Simulation summary

When the reaction C2H3O2* + H2 → AcOH + H* at a full inhibitor layer of acetic acid (bound by AcOH + OH* → C2H3O2* + H2O; 5.6 per nm²) on Cu2O(100) model of the Cu native oxide, with 5.6 bridging OH sites per nm² (10 Pa gas pressure, 1.43 nm² cell) is calculated with transition-state theory on HSE06-D3(BJ)//r²SCAN+rVV10 (remark: r2SCAN+rVV10 missed its lab check on layers' densities and losses; a lower path may exist; the reference surface relaxed to a lower form), the log10 of the net rate per site in s⁻¹, ignoring competing reactions (150 °C) is -7.0, the log10 of the net rate per site in s⁻¹, ignoring competing reactions (250 °C) is -5.2, the log10 of the net rate per site in s⁻¹, ignoring competing reactions (350 °C) is -4.0 and the log10 of the net rate per site in s⁻¹, ignoring competing reactions (450 °C) is -3.1. When the gas-phase dissociative ionization e⁻ + MoSCl2 → MoSCl⁺ + Cl + 2 e⁻ is calculated with r²SCAN-D4//ωB97X-D3(BJ) (remark: not checked against measurements), the thermochemical threshold energy at 0 K is 12.47 eV.